Calculated properties

Li3SbO4 in P2/c by HSE (remark: doubtful) => hole eff. mass (directional harmonic avg.) 1.659 mₑ
Ti2Mn2Rh2GaAl in P-4m2, neutral Ga vacancy, 32-atom cell, from the pure elements by r²SCAN (remark: doubtful: the cells may be in different spin or electronic states, so their differences needn't come from the stated change) => formation enthalpy 1.10 eV
Sc8As3PSe4 in R-3m by SevenNet-0 (machine-learned potential) => heat of formation -1.58 eV/atom
CaMgAuIn in Cmc21 by GGA-PBEsol => lowest optical-branch frequency at the BZ center (negative for an imaginary mode) 61.80 cm⁻¹
MgCaTe2O8 in P-3m1 by DD-r2SCANH => calculated VBM–CBM gap 5.67 eV
SrBaF2(11-20) slab in R-3m, 11.0 Å thick film by r²SCAN => surface formation energy 0.41 J/m^2
Zn3Mg5O8 in P3m1, magnesium-site lithium (site 1 of 5), 1 in every 15 substituted by GGA-PBEsol (remark: doubtful: the moment doesn't fit the electron count, so bands are partly filled on this k-mesh) => net spin magnetization integrated over the cell 0.837 μ_B, largest single-site spin moment (m_max) 0.072 μ_B
La2Be2O5 in C2/c, oxygen-site sulfur (site 3 of 4), 1 in every 20 substituted by HSE => a-axis lattice constant 7.628 Å, b lattice parameter 7.348 Å, c 7.675 Å, average bond length at the dopant site (2 nearest neighbors) 2.112 Å, ΔV/V (per-atom volumes) 5.250 %
As2Se5 in Fdd2, P substituting for Se (next to 1 As and 1 Se), 1 in 20 by GGA-PBEsol => calculated occupied-unoccupied gap 0.460 eV
Cu2YAs2 in P-3m1 by r2SCAN+SOC => density of states within about 0.2 eV of the Fermi energy 0.453 states/eV per atom
HfZrCS in R3m, neutral Zr-on-Hf antisite, 28-atom cell, from the pure elements by HSE (remark: doubtful: it includes the strain energy of another functional's geometry) => formation enthalpy -0.11 eV
MnYMg14 in P-6m2, magnesium-site cadmium (next to 12 Mg), 1 in every 42 substituted by GGA-PBEsol => a-axis lattice constant 6.399 Å, c 10.11 Å, average bond length at the dopant site (12 nearest neighbors) 3.151 Å, ΔV/V (per-atom volumes) -0.366 %
U2Ni2Sn in P4/mbm, Co substituting for Ni, 25% Co by MS-B86bl => density of states within about 0.4 eV of the Fermi energy 1.803 states/eV per atom, spin polarization near the Fermi level 22.78 %, net spin magnetization integrated over the cell 2.237 μ_B, largest single-site spin moment (m_max) 0.610 μ_B
Na4PtO4 in I4/m by MACE-MPA-0 (machine-learned potential) => isotropic shear modulus μ (Hill approximation) 17.17 GPa, Hill Young's modulus EH 44.80 GPa, c11 49.19 GPa, c12 17.91 GPa, c13 35.48 GPa, c33 111.6 GPa
Au8NbTi in P4/m by MS1 (remark: doubtful: it includes the strain energy of another functional's geometry) => heat of formation -0.26 eV/atom
Pb3SeTe2 in Pmmn by LDA => calculated VBM–CBM gap 0.45 eV